According to r2SCAN+rVV10 with HSE06 band edges, Fm-3m NiSi2(110) on F-43m TiPtGe(110) (remark: this method failed a lab check: a barrier's change between two metals on one substrate) has an electron barrier of 0.86 eV and a hole barrier of 0.64 eV.
According to dielectric-dependent PBE0, a B2Hf2O7/4H-SiC gate stack (remark: a learned potential made the glass) has a calculated insulator gap of 7.322 eV.